Calculated properties

Q: What does DFT (LDA) give for the AuCSr2(001) surface (space group Cmcm, orthorhombic) (12.5-Å-thick slab)?
A: The density of states within about 0.2 eV of the Fermi level is 0.884 states/eV per atom.